Formula  Space group  Case  Theory  Remark  Result
Ti2AlGaO6  R3  -  DFT (PBEsol)  -  V/N 9.8 Å3/atom
NbAlO4  #115  -  SCAN  doubtful: it includes the strain energy of another functional's geometry  formation energy per atom -2.85 eV/atom
Ga2In2Se3Te  #8  +1% biaxial strain in the (100) plane  DFT-LDA  doubtful: the gap is so narrow that the bands may be crossed or inverted  calculated Eg 0.08 eV
KTiAsCl2  P-6m2  -  PET-OMat-S (machine-learned potential)  -  elastic stiffness constant C44 16.52 GPa